With r²SCAN, we obtain for YMn4Ni8 [P6/mmm] a magnetization M of 0.00 Bohr magnetons per atom.

With r2SCAN+U, we obtain for K3W4O13 [I4/mmm] a magnetization M of 0.00 Bohr magnetons per atom.

Calculations on Cs2AgYCl6 [Fm-3m] with GW (G0W0 from r2SCAN) yield a calculated VBM–CBM gap of 6.32 eV.

With r²SCAN, we obtain for Th2Ta3O11 [P-62m] (no spin) a density ρ of 8.53 g/cm3, a cohesion energy of 7.52 eV per atom and a DOS at EF of 0.495 per eV per atom.

Calculations on ThVB4 [Cmmm] with GGA-PBE yield a magnetization M of 0.00 Bohr magnetons per atom.

With r2SCAN+rVV10, we obtain for Sr2CuF6 [Cmce] a heat of formation of -3.48 eV per atom.

Calculations on BaFeCu5As2 [P4/mmm] with r2SCAN+rVV10 yield a cell volume per atom of 17.0 Å^3/atom.

Calculations on orthorhombic MnCoSi [Pnma] with GGA-PBE yield a magnetization M of 1.16 Bohr magnetons per atom.